cubic spinel Zn2GeO4 in Fd-3m; PBEsol; lowest optical phonon at the zone centre (negative if imaginary): 103.2 cm⁻¹; mean lattice thermal conductivity at 300 K: 11.17 W/(m K); mean lattice thermal conductivity at 300 K with a single isotope of each element: 11.42 W/(m K)